First-principles data

1. MgGa2Al2O7 [P21/m]: DFT (r2SCAN) net spin moment 0.00 μB/atom
2. tetragonal Pd$_2$FeGa [I4/mmm, No. 139]: DFT (r2SCAN) net spin moment 0.00 μB/atom
3. trigonal TaNbC [P3m1, No. 156]: DFT (PBEsol) net spin moment 0.00 μB/atom
4. Ba3Nb9O14Br [P4mm]: DFT (r2SCAN) net spin moment 0.00 μB/atom
5. monoclinic Cu$_2$ZnTiO$_4$ [C2/m, No. 12]: DFT (r2SCAN) net spin moment 0.00 μB/atom
6. Ga2Sb4O9 [P-421c]: r²SCAN+rVV10 net spin moment 0.00 μB/atom
7. orthorhombic Y$_2$ZnGa$_2$O$_7$ [Pnnm, No. 58]: DFT (r2SCAN) net spin moment 0.00 μB/atom
8. La4AgCu3O4Se4 [P-42m]: DFT (r2SCAN) net spin moment 0.00 μB/atom